Computed values

Task: estimate the ωB97M-V/SMD//B3LYP-D4 result for the aqueous oxidation of the Ge-Si bond of Ge(SiH3)(OH)2-SiH3 (a cluster model of SiGe) by H2O2 with H3O⁺ (3 further explicit waters, etchant at 1 mol/L, its parts already together, multistep oxidation) (remark: this method missed its lab check; ωB97M-V's barriers for Ge and SiGe are far above those from measured etch rates).
Answer: gas-phase electronic contribution to ΔG‡ at 25 °C -71.6 kJ/mol, implicit solvation term in ΔG‡ (25 °C) 95.1 kJ/mol, zero-point energy contribution to the Gibbs free energy of activation at 25 °C 5.0 kJ/mol, thermal enthalpy term in the activation free energy at 25 °C -1.0 kJ/mol and -TΔS term in the Gibbs free energy barrier at 25 °C 55.5 kJ/mol

Task: estimate the ωB97M-V/SMD//B3LYP-D4 result for aqueous H2O2 oxidation, with NH3 participating, of the Ge–Si bond in a cluster mimicking SiGe (GeH2(SiH3)-SiH3) (3 extra explicit H2O, preassociated etchant at 1 mol/L, multistep oxidation) (remark: this method missed its lab check; the vibrations don't confirm a saddle; ωB97M-V's barriers for Ge and SiGe are far above those from measured etch rates).
Answer: gas-phase electronic contribution to ΔG‡ at 25 °C 45.7 kJ/mol, implicit solvation term in ΔG‡ (25 °C) -25.1 kJ/mol, zero-point energy contribution to the Gibbs free energy of activation at 25 °C 6.2 kJ/mol, thermal enthalpy term in the activation free energy at 25 °C 1.7 kJ/mol and -TΔS term in the Gibbs free energy barrier at 25 °C 49.5 kJ/mol

Task: estimate the ωB97M-V/SMD//B3LYP-D4 result for the aqueous cleavage of the Si-Ge bond of SiH-Ge at a corner of a ten-atom cage cut from silicon and capped with H, as on a (111) face, with Si elsewhere (a cluster model of SiGe) by OH⁻ (microsolvated by 3 additional H2O, c(etchant) = 1 mol/L, direct path without an adduct) (remark: this method missed its lab check; ωB97M-V's barriers for Ge and SiGe are far above those from measured etch rates).
Answer: gas-phase electronic contribution to ΔG‡ at 25 °C -87.9 kJ/mol, implicit solvation term in ΔG‡ (25 °C) 87.0 kJ/mol, zero-point energy contribution to the Gibbs free energy of activation at 25 °C -0.5 kJ/mol, thermal enthalpy term in the activation free energy at 25 °C 0.4 kJ/mol and -TΔS term in the Gibbs free energy barrier at 25 °C 53.6 kJ/mol

Q: What does ωB97M-V/SMD//B3LYP-D4 give for the aqueous cleavage of the Si-C bond of SiF3-CH3 (a cluster model of a low-k organosilicate) by water (4 further explicit waters, in pure water, associative path) (remark: this method missed its lab check)?
A: The gas-phase electronic contribution to ΔG‡ at 25 °C is 136.9 kJ/mol, the implicit solvation term in ΔG‡ (25 °C) is -40.9 kJ/mol, the zero-point energy contribution to the Gibbs free energy of activation at 25 °C is 2.6 kJ/mol, the thermal enthalpy term in the activation free energy at 25 °C is -3.9 kJ/mol and the -TΔS term in the Gibbs free energy barrier at 25 °C is 57.4 kJ/mol.

Task: estimate the ωB97M-V/SMD//B3LYP-D4 result for aqueous-phase silicon–nitrogen bond scission by OH⁻ in silicon oxynitride modeled as the Si(OSiH3)3-NHSiH3 cluster (explicit solvation by 3 further H2O, 1 mol dm⁻³ etchant, by an associative mechanism) (remark: this method missed its lab check; ωB97M-V's Si-N barriers are far below those from measured etch rates).
Answer: gas-phase electronic contribution to ΔG‡ at 25 °C -122.3 kJ/mol, implicit solvation term in ΔG‡ (25 °C) 80.9 kJ/mol, zero-point energy contribution to the Gibbs free energy of activation at 25 °C 16.2 kJ/mol, thermal enthalpy term in the activation free energy at 25 °C -5.8 kJ/mol and -TΔS term in the Gibbs free energy barrier at 25 °C 71.0 kJ/mol

Task: estimate the ωB97M-V/SMD//B3LYP-D4 result for the cleavage of the Si–Ge bond by HF in water for the Si(GeH3)2(OH)-GeH3 cluster model of SiGe (explicit solvation by 3 further H2O, 1 mol dm⁻³ etchant, by an associative mechanism) (remark: this method missed its lab check; ωB97M-V's barriers for Ge and SiGe are far above those from measured etch rates).
Answer: gas-phase electronic contribution to ΔG‡ at 25 °C 60.1 kJ/mol, implicit solvation term in ΔG‡ (25 °C) -45.4 kJ/mol, zero-point energy contribution to the Gibbs free energy of activation at 25 °C 5.1 kJ/mol, thermal enthalpy term in the activation free energy at 25 °C -0.1 kJ/mol and -TΔS term in the Gibbs free energy barrier at 25 °C 52.1 kJ/mol

Q: What does ωB97M-V/SMD//B3LYP-D4 give for the aqueous cleavage of the Si-H bond of Si-H at a corner of a ten-atom cage cut from silicon and capped with H, as on a (111) face (a cluster model of silicon) by OH⁻ (explicit solvation by 3 further H2O, 1 mol dm⁻³ etchant, by an associative mechanism) (remark: this method missed its lab check)?
A: The gas-phase electronic contribution to ΔG‡ at 25 °C is -52.8 kJ/mol, the implicit solvation term in ΔG‡ (25 °C) is 94.6 kJ/mol, the zero-point energy contribution to the Gibbs free energy of activation at 25 °C is -1.3 kJ/mol, the thermal enthalpy term in the activation free energy at 25 °C is -1.5 kJ/mol and the -TΔS term in the Gibbs free energy barrier at 25 °C is 59.5 kJ/mol.

Task: estimate the ωB97M-V/SMD//B3LYP-D4 result for Ti–N bond breaking by HF(aq) aided by H3O⁺(aq) at an oxidized titanium nitride surface (cluster model: TiF3-NH2) (reactants plus 3 explicit H2O, preformed etchant complex conc. 1 M, incoming group attaches to the metal first) (remark: this method missed its lab check; the metal has fewer neighbors than in many solids, so may react far more easily than its film; the metal may hold too few waters; ωB97M-V's barriers on metals are below measured ones).
Answer: gas-phase electronic contribution to ΔG‡ at 25 °C 109.6 kJ/mol, implicit solvation term in ΔG‡ (25 °C) -50.3 kJ/mol, zero-point energy contribution to the Gibbs free energy of activation at 25 °C 1.3 kJ/mol, thermal enthalpy term in the activation free energy at 25 °C -1.6 kJ/mol and -TΔS term in the Gibbs free energy barrier at 25 °C 3.5 kJ/mol

Q: What does ωB97M-V/SMD//B3LYP-D4 give for the cleavage by aqueous HF of the Si–N bond of SiF2-NH in cyclic SiF2NH(SiH2NH)2, a cluster model for silicon nitride (explicit solvation by 3 further H2O, 1 mol dm⁻³ etchant, by an associative mechanism) (remark: this method missed its lab check; ωB97M-V's Si-N barriers are far below those from measured etch rates)?
A: The gas-phase electronic contribution to ΔG‡ at 25 °C is -1.3 kJ/mol, the implicit solvation term in ΔG‡ (25 °C) is -8.8 kJ/mol, the zero-point energy contribution to the Gibbs free energy of activation at 25 °C is 5.0 kJ/mol, the thermal enthalpy term in the activation free energy at 25 °C is -0.7 kJ/mol and the -TΔS term in the Gibbs free energy barrier at 25 °C is 55.0 kJ/mol.

Q: What does ωB97M-V/SMD//B3LYP-D4 give for the hydrolysis of the Si–C bond in Si(OH)3-CH2SiH3 (a cluster model of SiC or SiCO) by water in aqueous solution (pure water, 4 explicit water molecules added, via the associative pathway) (remark: this method missed its lab check)?
A: The gas-phase electronic contribution to ΔG‡ at 25 °C is 105.5 kJ/mol, the implicit solvation term in ΔG‡ (25 °C) is 12.7 kJ/mol, the zero-point energy contribution to the Gibbs free energy of activation at 25 °C is 7.5 kJ/mol, the thermal enthalpy term in the activation free energy at 25 °C is -6.1 kJ/mol and the -TΔS term in the Gibbs free energy barrier at 25 °C is 62.2 kJ/mol.

Task: estimate the ωB97M-V/SMD//B3LYP-D4 result for the aqueous cleavage of the Ti-N bond of Ti(OH)3-NHTi(OH)3 (a cluster model of the oxidised surface of a nitride of Ti) by HBr (3 further explicit waters, etchant at 1 mol/L, its parts already together, a path on which the metal first binds the new group) (remark: this method missed its lab check; the metal has fewer neighbors than in many solids, so may react far more easily than its film; the metal may hold too few waters; ωB97M-V's barriers on metals are below measured ones; forms with a further bridge, which can be much lower, were left out).
Answer: gas-phase electronic contribution to ΔG‡ at 25 °C 52.3 kJ/mol, implicit solvation term in ΔG‡ (25 °C) -9.2 kJ/mol, zero-point energy contribution to the Gibbs free energy of activation at 25 °C -5.7 kJ/mol, thermal enthalpy term in the activation free energy at 25 °C 2.0 kJ/mol and -TΔS term in the Gibbs free energy barrier at 25 °C -4.7 kJ/mol

Q: What does ωB97M-V/SMD//B3LYP-D4 give for the aqueous cleavage of the Ge-H bond of GeH(GeH3)2-H (a cluster model of germanium) by HF2⁻ (3 further explicit waters, etchant at 1 mol/L, direct path with no adduct) (remark: this method missed its lab check; ωB97M-V's barriers for Ge and SiGe are far above those from measured etch rates)?
A: The gas-phase electronic contribution to ΔG‡ at 25 °C is 48.6 kJ/mol, the implicit solvation term in ΔG‡ (25 °C) is 32.3 kJ/mol, the zero-point energy contribution to the Gibbs free energy of activation at 25 °C is 0.4 kJ/mol, the thermal enthalpy term in the activation free energy at 25 °C is 2.8 kJ/mol and the -TΔS term in the Gibbs free energy barrier at 25 °C is 49.3 kJ/mol.